Simulation summary

Q: What does HSE06-D3(BJ)//r2SCAN+rVV10 give for the reaction Si-H* + Mn(iPr-amd)2 → Si-Mn(iPr-amd)* + HiPr-amd (ligand exchange on a hydrogen-ended surface; iPr-amd = N,N'-diisopropylacetamidinato) on H-terminated Si(100)-(2×1) with one H per dimer atom (1.18 nm² cell) (remark: not checked against measurements; crowded by its periodic images)?
A: The activation barrier (from the adsorbed state) is 0.58 eV, the transition-state energy (relative to the separated reactants) is -0.49 eV and the reverse barrier (from the adsorbed products) is 0.91 eV.

Q: What does HSE06-D3(BJ)//r2SCAN+rVV10 with a ωB97M-V cluster correction give for the etch step (*Ge)3Ge(OCH3) + H2O(g) → (*Ge)2Ge(OCH3)(OH) + *GeH (H2O breaking the Ge-Ge back bond) on Ge(111), with one H on each top Ge atom (1.25 nm² cell) (remark: r2SCAN+rVV10 missed its lab check on barriers)?
A: The activation barrier (from the adsorbed state) is 2.32 eV, the transition-state energy (relative to the separated reactants) is 1.98 eV and the reverse barrier is 1.20 eV.

Q: What does RPBE//r2SCAN+rVV10 give for the reaction SiH3CH3(g) → SiH2CH3* + H* (dissociative adsorption) at the two atoms of one dimer (bare Ge and bare Ge) on clean 2×1 two-atomic-layer Ge film on Si(001) (2.36 nm² cell) (remark: r2SCAN+rVV10 missed its lab check on barriers; a lower path may exist)?
A: The activation barrier (from the adsorbed state) is 0.79 eV, the transition-state energy (relative to the separated reactants) is 0.88 eV, the reverse barrier is 1.60 eV and the overall barrier (largest rise from any state to a later one) is 0.88 eV.

Task: estimate the HSE06-D3(BJ)//r2SCAN+rVV10 result for the reaction NH3(g) + Cl* → NH2* + HCl(g) (exchange with a surface group; the molecule's H atom bonds to the surface group's Cl atom, and the rest of the molecule stays on the surface) at a surface Al atom on (10-10)-oriented AlN surface, otherwise free of adsorbates (a neighbouring N bears H, 1.23 nm² cell) (remark: not checked against measurements; a higher saddle may lie on the way; the barrier may be largely the molecule's release from another site).
Answer: activation barrier (from the adsorbed state) 3.10 eV, transition-state energy (relative to the separated reactants) 0.91 eV, reverse barrier (from the adsorbed products) 0.28 eV and overall barrier (largest rise from any state to a later one, desorption included) 3.66 eV

Task: estimate the rev-vdW-DF2//r2SCAN+rVV10 result for the reaction NH3 → NH2* + H* (dissociative adsorption) on bare anatase TiO2(101) (1.16 nm² cell) (remark: r2SCAN+rVV10 missed its lab check on barriers).
Answer: activation barrier (from the adsorbed state) 1.21 eV, transition-state energy (relative to the separated reactants) 0.04 eV and reverse barrier 0.00 eV

Q: What does RPBE//r2SCAN+rVV10 give for the reaction O-H* + SiH3(NEt2) → O-SiH3* + HNEt2 (first ligand exchange) on amorphous SiO2 surface with an OH density of 4.1 nm⁻² (1.45 nm² cell) (remark: r2SCAN+rVV10 missed its lab check on barriers; one patch of a glass that a learned potential made)?
A: The activation barrier (largest rise from a minimum to a saddle) is 0.60 eV.

Q: What does HSE06-D3(BJ)//r2SCAN+rVV10 give for the reaction N-H* + Ge(NMe2)4 → N-Ge(NMe2)3* + HNMe2 (first ligand exchange) on β-Si3N4(0001) with respective NH2 and NH surface densities of 6.0 and 6.0 nm⁻² (1.50 nm² cell) (remark: r2SCAN+rVV10 missed its lab check on barriers)?
A: The activation barrier (from the adsorbed state) is 2.03 eV, the transition-state energy (relative to the separated reactants) is 1.26 eV, the reverse barrier (from the adsorbed products) is 2.12 eV and the overall barrier (largest rise from any state to a later one, desorption included) is 2.03 eV.

Task: estimate the r2SCAN+rVV10 result for the reaction Ga(C2H5)3(g) → Ga(C2H5)2* + C2H5* (dissociative adsorption; Ga(C2H5)2 goes to the Sb atom and C2H5 to the Ga atom) at two bonded surface atoms (bare Ga and bare Sb) on clean (110) surface of GaSb (1.58 nm² cell) (remark: this method missed its lab check on barriers).
Answer: activation barrier (from the adsorbed state) 0.31 eV, transition-state energy (relative to the separated reactants) -0.87 eV, reverse barrier 0.57 eV and overall barrier (largest rise from any state to a later one) 0.31 eV

Q: What does HSE06-D3(BJ)//r2SCAN+rVV10 give for the etch step H(g) → H (on its neighbour C), with the surface's C-C parted (the first reaction of H• near the C-C back bond of (*C)2(*CF)CF) on diamond(100)-(2×1), with one F on each dimer atom (1.01 nm² cell) (remark: this method missed its lab check on barriers; a higher saddle may lie on the way; another bond may react more easily; semilocal DFT tends to lower or remove radicals' barriers)?
A: The activation barrier (from the adsorbed state) is 1.65 eV, the transition-state energy (relative to the separated reactants) is 1.63 eV and the reverse barrier is 0.88 eV.

Q: What does HSE06-D3(BJ)//r2SCAN+rVV10 give for the reaction O-H* + O-ZrCl3* → (O)2ZrCl2* + HCl (later ligand exchange; following O-H* + ZrCl4 → O-ZrCl3* + HCl; the grafted Zr is bonded to one O and two OH of the surface) on hydroxylated hexagonal La2O3(0001), with 10.0 OH per nm² (1.20 nm² cell) (remark: r2SCAN+rVV10 missed its lab check on barriers; a lower path may exist; may be largely strain; other bonds change too)?
A: The activation barrier is 1.85 eV and the reverse barrier (from an intermediate) is 0.88 eV.

Q: What does r2SCAN+rVV10 give for the reaction O-H* + Zr(OtBu)4 → O-Zr(OtBu)3* + tBuOH (first ligand exchange) on hydroxylated monoclinic-phase ZrO2(-111) at 4.5 bridging OH per nm² (1.33 nm² cell) (remark: this method missed its lab check on barriers)?
A: The activation barrier (from the adsorbed state) is 0.82 eV, the transition-state energy (relative to the separated reactants) is -2.02 eV and the reverse barrier (from the adsorbed products) is 0.00 eV.

Task: estimate the RPBE//r2SCAN+rVV10 result for the reaction Cl* + H* → HCl(g) (recombinative desorption) at an adatom and the nearest rest atom (N-H and In-Cl) on otherwise H-covered InN(0001)-(2×2) N-adatom surface (1.30 nm² cell) (remark: r2SCAN+rVV10 missed its lab check on barriers; a structure isn't fully relaxed; no saddle was found).
Answer: activation barrier 3.48 eV

Task: estimate the HSE06-D3(BJ)//r2SCAN+rVV10 result for the reaction O-H* + SnBr4 → O-SnBr3* + HBr (first ligand exchange) on hydroxylated m-HfO2(-111) with 2.3 terminal and 2.3 bridging OH per nm² (1.31 nm² cell) (remark: r2SCAN+rVV10 missed its lab check on barriers; a lower path may exist).
Answer: activation barrier (from an intermediate) 1.20 eV, transition-state energy (relative to the separated reactants) -0.95 eV, reverse barrier (from an intermediate) 1.35 eV and overall barrier (largest rise from any state to a later one, desorption included) 1.62 eV

Task: estimate the r2SCAN+rVV10 result for the etch step *RuO3 + *Cl → RuO3Cl(g) (the Ru is an adatom, and takes Cl from the terrace) on Ru(10-10) with a terrace Cl coverage of 1.1 nm⁻² (0.92 nm² cell) (remark: not checked against measurements; r2SCAN+rVV10's magnetism here may be an artefact; the saddle may be that of another motion).
Answer: activation barrier 0.53 eV

Task: estimate the HSE06-D3(BJ)//r2SCAN+rVV10 result for the reaction O-SnMe3* + H2O → O-SnMe2(OH)* + CH4 (co-reactant's ligand exchange; following O-H* + SnMe4 → O-SnMe3* + CH4; the grafted Sn is bonded to one O of the surface) on hydroxylated wurtzite ZnO(0001) (5.6 bridging OH nm⁻²) (1.08 nm² cell) (remark: r2SCAN+rVV10 missed its lab check on barriers; a higher saddle may lie on the way; the barrier may be largely the molecule's release from another site; the polar slab has an unscreened field; the saddle covers only a later part of the step).
Answer: activation barrier (from the adsorbed state) 1.34 eV and transition-state energy (relative to the separated reactants) 0.10 eV

Q: What does rev-vdW-DF2//r2SCAN+rVV10 give for the reaction CH3* + H* → CH4(g) (recombinative desorption) at two bonded surface atoms (Ga-CH3 and N-H) on otherwise clean GaN(10-10) under +1.5% in-plane strain (1.35 nm² cell) (remark: r2SCAN+rVV10 missed its lab check on barriers)?
A: The activation barrier is 2.30 eV and the reverse barrier (from the adsorbed products) is 1.03 eV.

Q: What does r2SCAN+rVV10 give for the reaction AlEt3 → AlEt2* + Et* (dissociative adsorption) on bare TiN(100) facet (1.16 nm² cell) (remark: this method missed its lab check on barriers)?
A: The activation barrier (from the adsorbed state) is 1.32 eV, the transition-state energy (relative to the separated reactants) is -0.98 eV and the reverse barrier is 0.03 eV.

Task: estimate the r2SCAN on r2SCAN+rVV10 geometries result for the reaction Si-O + HBr → Si-Br + H-O of one molecule with one Si-O bond in a-SiO2 with OH:Si = 1:6 (Si36O75H6 cell) (at the bond with the lowest transition state found) (remark: barely checked against measurements; the glass is a bond-switching model; probably about 0.2 eV too low, to judge by coupled cluster on molecules; a higher saddle may lie on the way).
Answer: activation barrier (from the molecule's lowest state beside the bond) 1.13 eV

Q: What does r2SCAN+rVV10 give for the reaction ZnEt* → Zn* + Et* (further dissociation; following ZnEt2 → ZnEt* + Et*; the grafted Zn is bonded to three Rh of the surface) on unpassivated Rh(111) surface (0.99 nm² cell) (remark: not checked against measurements; r2SCAN+rVV10's magnetism here may be an artefact)?
A: The activation barrier is 0.36 eV and the reverse barrier is 0.21 eV.

Q: What does rev-vdW-DF2//r2SCAN+rVV10 give for the ligand transfer F* + SiCl2(CH3)2 → Cl* + SiFCl(CH3)2, which hands Cl to a top Ga atom (originally bonded to 3 F and 2 O) on surface-fluorinated β-Ga2O3(010), 11.6 F nm⁻² (1.37 nm² cell) (remark: r2SCAN+rVV10 missed its lab check on barriers; the surface is metastable, as it has a lower form)?
A: The activation barrier (from the adsorbed state) is 0.20 eV, the transition-state energy (relative to the separated reactants) is -0.55 eV and the reverse barrier (from the adsorbed products) is 0.43 eV.

Q: What does rev-vdW-DF2//r2SCAN+rVV10 give for the ligand transfer F* + Al(CH3)3 → CH3* + AlF(CH3)2, which hands CH3 to a top La atom (originally bonded to 9 F; already with 1 CH3 in place of as many F) on LaF3(0001) (1.33 nm² cell) (remark: r2SCAN+rVV10 missed its lab check on barriers; a higher saddle may lie on the way; a lower path may exist)?
A: The activation barrier (from the adsorbed state) is 1.59 eV, the transition-state energy (relative to the separated reactants) is 0.38 eV and the reverse barrier (from the adsorbed products) is 0.35 eV.

Task: estimate the RPBE//r2SCAN+rVV10 result for the reaction AlMe* → Al* + Me* (further dissociation; following AlMe3 → AlMe2* + Me* and then AlMe2* → AlMe* + Me*; the grafted Al is bonded to three Cu of the surface) on bare Cu(111) (0.88 nm² cell) (remark: not checked against measurements).
Answer: activation barrier 1.88 eV and reverse barrier 0.06 eV

Q: What does rev-vdW-DF2//r2SCAN+rVV10 give for the reaction O-H* + SnMe(NMe2)3 → O-Sn(NMe2)3* + CH4 (first ligand exchange) on hydroxylated rutile SnO2(110) with 4.7 on-top OH and 4.7 bridging OH per square nanometre (1.29 nm² cell) (remark: r2SCAN+rVV10 missed its lab check on barriers; a barrierless path may exist; a lower path may exist; charge probably enters the slab's conduction band, so it's sensitive to the k-mesh and method; sensitive to the slab's thickness)?
A: The activation barrier (from the adsorbed state) is 1.41 eV and the overall barrier (largest rise from any state to a later one, desorption included) is 1.41 eV.

Task: estimate the rev-vdW-DF2 on r2SCAN+rVV10 geometries result for the reaction B-O + CH3OH → B-OCH3 + H-O of one molecule with one B-O bond in BPSG dielectric containing three boron and two phosphorus atoms per 14 silicon atoms (represented by Si28B6P4O75) (at one 1.36 Å bond picked as typical, with the attacked B bonded to 3 O, and the leaving O to 1 B and 1 Si at an angle of 139° to the bond) (remark: barely checked against measurements; the glass is a bond-switching model; other bonds change too; probably about 0.2 eV too low, to judge by coupled cluster on molecules; includes the molecule's move from another atom, where it may react more easily).
Answer: activation barrier (from the molecule's lowest state beside the bond) 1.65 eV